Calculated properties

compound & symmetry & system & theory & result & measured \\
\hline
GeSi4 & I4_1/amd, no. 141 & - & DFT-LDA & polycrystalline shear modulus in the Voigt-Reuss-Hill approximation 64.63 GPa; polycrystalline Young's modulus (Hill) 157.3 GPa; c11 187.1 GPa; c12 31.31 GPa; c13 59.60 GPa & Si0.8Ge0.2 (alloy, Fd-3m): Young's modulus 141 GPa (polycrystal, n-type, ball milled, spark plasma sintered, nanoindentation) \\
tristrontium aluminate & I4/mmm, no. 139 & biaxially strained by +2.4% in the (100) plane, cell otherwise fixed & HSE06 hybrid DFT & calculated band gap E_g 3.40 eV & unstrained Sr3Al2O6 (Pa-3): band gap 6.3 eV \\
IrPtAg2Al4 & P4mm & +1.5% uniaxial strain along [100] & HSE06 hybrid DFT & V/N 15.3 Å^3/atom & - \\
F2HIn & P6_3/mmc, no. 194 & - & DFT (PBEsol) & bulk modulus K 24 GPa & - \\